DFT results

Formula	System	Method	Remark	Result
an adlayer of Cp on Al-terminated D023-ZrAl3(110)	1.47 nm² cell	r2SCAN+rVV10//rev-vdW-DF2	not checked against measurements	mean formation energy per adsorbate (0.7 per nm², against CH4(g) and H2(g)) 5.58 eV; mean formation energy per adsorbate (1.4 per nm², against CH4(g) and H2(g)) 5.60 eV; mean formation energy per adsorbate (2.0 per nm², against CH4(g) and H2(g)) 5.62 eV; mean formation energy per adsorbate (2.7 per nm², against CH4(g) and H2(g)) 5.74 eV; mean formation energy per adsorbate (3.4 per nm², against CH4(g) and H2(g)) 5.93 eV; mean formation energy per adsorbate (4.1 per nm², against CH4(g) and H2(g)) 6.04 eV
adlayer of Me-amd on Al/Cu-terminated θ-CuAl2(101)	1.41 nm² cell, Me-amd: N,N'-dimethylacetamidinate	rev-vdW-DF2	not checked against measurements; the surface itself rearranges; may be far too high, as forms that rebuild the surface were set aside	mean formation energy per adsorbate (5.0 per nm², against CH4(g), NH3(g) and H2(g)) 4.32 eV